Computed values

Crystal & Symmetry & Case & Method & Remark & WF [eV] \\
\hline
Fe2AsI & P4mm, No. 99 & two-dimensional (2D) nanosheet, 1 ML & HSEsol & doubtful: this k-mesh is coarse for a metal & 5.36 \\
Sb2Se2Te & - & neutral antimony vacancy (next to 3 Se and 3 Te) in a sheet, supercell size: 35 atoms & DFT (LDA) & doubtful & 5.20 \\
(11-20) hexagonal NiTe surface & - & 4.0 Å thick film & DFT (r2SCAN) & - & 4.44 \\
C54 TiGe2 & Fddd & (010) surface, 6.4 Å film & DFT (LDA) & - & 4.82 \\